WC predicts that N4 Ti3 Y1 [Pm-3m] has an energy of formation of -1.93 eV per atom.
DFT (PBEsol) predicts that As2 Ta1 [I4/mmm] has a resistivity at 300 K of 13.3 μΩ cm.